amorphous SiO₂ with Si-CH₃ at a density of 4.1 nm⁻², one impact of a neutral 50 eV Ar atom, incident along the normal, on a line that passes 0.98 Å from H 1.2 Å above the top and 1.54 Å from H 1.4 Å above the top, slab at 0 K; r²SCAN molecular dynamics (remark: not checked against measurements; the slab is thin for this impact; one trajectory, not a mean; a learned potential made the glass); exit angle of the transmitted Ar (from the normal) 19 degrees; scattering angle of the transmitted Ar (from its incident direction) 19 degrees